r2SCAN gives the (310) face of Lu4Ge3 (I-43d, no. 220) a surface energy of 1.45 J/m².
r²SCAN+rVV10 gives the (111) face of NaAgSnTe2 (Pnma, no. 62) (remark: perhaps lowered by a distortion) a surface energy of 0.42 J/m².
r²SCAN+rVV10 predicts that the (40-1) face of Cs2GeCl4 (C2/m, no. 12) has a surface energy of 0.21 J/m².
r2SCAN gives the (11-20) face of Bi6VO12 (R-3, no. 148) (remark: perhaps lowered by a distortion) a surface energy of 0.15 J/m².
r2SCAN predicts that the (11-20) face of BN (R3m, no. 160) has a surface energy of 2.50 J/m².
r2SCAN predicts that the (110) face of GdMoN3 (C2/c, no. 15) has a surface energy of 1.06 J/m².
r2SCAN predicts that the (111) face of ScCo2Sb (Fm-3m, no. 225) has a surface energy of 2.05 J/m².
r2SCAN predicts that the (111) surface of Ba4AgCu3S4F4 (P-42m) has a surface energy of 0.50 J/m².
r2SCAN predicts that the (0001) face of NaPt3AgB (P6/mmm, no. 191) has a surface energy of 1.16 J/m².
r2SCAN predicts that the (01-12) face of Cu2S3 (P3m1, no. 156) has a surface energy of 0.35 J/m².
r2SCAN gives the (11-26) surface of Hf3O (R-3c) a surface energy of 2.24 J/m².
r2SCAN gives the (100) surface of NaCuSnTe2 (Pnma) a surface energy of 0.18 J/m².
r2SCAN gives the (10-11) face of W35C37 (P3m1, no. 156) a surface energy of 3.67 J/m².
r2SCAN gives the (310) face of PtGeO4 (Cmmm, no. 65) a surface energy of 1.56 J/m².
r2SCAN predicts that the (100) surface of Zr8O3N2 (C2/m) has a surface energy of 1.65 J/m².
r2SCAN gives the (001) face of Pd6PtAu2Hg9 (Cmmm, no. 65) a surface energy of 0.74 J/m².
r2SCAN gives the (310) surface of Nb5Re3 (Im-3m) a surface energy of 3.33 J/m².
r2SCAN gives the (101) face of Sc2ON (I41/amd, no. 141) a surface energy of 1.80 J/m².
r2SCAN predicts that the (100) face of HfIrGa5 (P4/mmm, no. 123) has a surface energy of 0.94 J/m².
r2SCAN predicts that the (111) surface of Ca2PtSi3 (Fmmm) has a surface energy of 1.03 J/m².
r²SCAN+rVV10 predicts that the (111) face of Cs3BAs2 (C2/c, no. 15) has a surface energy of 0.27 J/m².
r2SCAN gives the (100) face of orthorhombic DyAlO3 a surface energy of 1.74 J/m².
r2SCAN gives the (10-2) surface of Pd2AlSi (P21) a surface energy of 1.07 J/m².
r2SCAN predicts that the (001) face of K4Sc14S21 (C2/m, no. 12) has a surface energy of 0.30 J/m².